According to r²SCAN ΔSCF on r²SCAN+rVV10 geometries, a surface Hf atom (bonded to 6 O, and to Cl of the adsorbate; 2.0 Å below the adsorbate-free surface's top heavy atom) beside reacted SiMe3Cl (split into C3H9Si (on O) and Cl (on Hf)) on hydroxylated monoclinic HfO2(-111), with 2.3 terminal OH and 2.3 bridging OH per nm² (coverage 0.76 per nm²) (remark: its lab check passed, but had no case like this; its calibration, in a metal, may not carry over; other products may be lower; less sure for a transition metal in a compound) has a Hf 4f7/2 binding energy (referenced to the vacuum level of the adsorbate-free surface, calibrated to one measured line) of 21.42 eV. At the HSE06 ΔSCF on r²SCAN+rVV10 geometries level, a Hf atom (in C7H19HfN2O; bonded to O and 2 N, and to 2 O of the surface) of the adsorbed product of the step O-Hf(NEtMe)3* + MeOH → O-Hf(NEtMe)2(OMe)* + HNEtMe (earlier: Hf(NEtMe)4 binds at O-H and loses NEtMe as HNEtMe) on α-cristobalite SiO2(101) with 4.9 Q³ silanols/nm² (adsorbed at an areal density of 0.61/nm²) (remark: its lab check passed, but had no case like this; its calibration, in a metal, may not carry over; the product may have lower forms; less sure for a transition metal in a compound) shows a Hf 4f7/2 binding energy (referenced to the vacuum level of the adsorbate-free surface, calibrated to one measured line) of 21.08 eV.